First-principles data

crystal & symmetry & theory & V/N [Å³ per atom] \\
\hline
LiNi₂ScO₄ & Cmmm & r2SCAN meta-GGA & 9 \\